DFT results

## Mg₃Y₃CuZn₂ (P6̄2m), (101̄0) slab, film thickness 12.8 Å
AM05 results
remark: doubtful: it includes the strain energy of another functional's geometry
surface energy per unit area: 1.49 J m-2

## MgAs₂O₆ (P3̄1m), (112̄0) slab, film thickness 4.8 Å
SCAN+rVV10 results
remark: doubtful: it includes the strain energy of another functional's geometry
surface energy per unit area: 1.49 J m-2

## K2VCl3F (Immm), (010) surface, 9.8 Å film
HSE06 results
remark: not the ground state
surface energy per unit area: 0.25 J m-2

## BaCuPS₄ (I4̄), (100) slab, film thickness 10.1 Å
AM05 results
remark: doubtful: it includes the strain energy of another functional's geometry
surface energy per unit area: 0.16 J m-2

## MnIr4 (I4/m), (110) surface, 12.7 Å film
PBEsol results
remark: not the ground state
surface energy per unit area: 3.53 J m-2

## Sc₄Zr₅ (I4/mmm), (101) slab, film thickness 8.1 Å
PBEsol results
surface energy per unit area: 1.62 J m-2

## ordered MoGe₀.₅Si₁.₅ (P4mm), (110) slab, film thickness 6.8 Å
mBEEF results
remark: doubtful: it includes the strain energy of another functional's geometry
surface energy per unit area: 2.18 J m-2

## Zr₃PtN (Cmcm), (110) slab, film thickness 12.8 Å
optPBE-vdW results
remark: doubtful: it includes the strain energy of another functional's geometry
surface energy per unit area: 2.06 J m-2